First-principles data

Ti3SeO8 (#1), S-for-O substitution (SO) (site 3 of 8), 1 in every 24 substituted
functional: ωB97X
theoretical largest energy gap near the Fermi level: 7.664 eV
theoretical energy of the lowest unoccupied state relative to the highest occupied state: 7.664 eV

SrLa2ZrO6 (#146)
functional: SevenNet-l3i5 (machine-learned potential)
average volume per atom: 16.5 Å³/atom

YCu11Zn (#2)
functional: r²SCAN
N(E) within ~0.4 eV of EF: 0.354 states/eV per atom

rhombohedral LaCuO3, Hf-for-La substitution (HfLa), 1 in every 8 substituted
functional: r2SCAN+SOC
N(E) within ~0.4 eV of EF: 0.277 states/eV per atom